Calculated properties

PET-OMat-S (machine-learned potential) predicts that rock-salt lead telluride (ε_biax = +1.5% in the (001) plane, all other strains zero) has a strain energy per atom of 4.875 meV/atom and a mean in-plane normal stress in the tension-positive convention of 1.408 GPa.

DFT-PBEsol gives orthorhombic AgCuIn2 (Pmm2) a computed band-gap energy of 0.00 eV.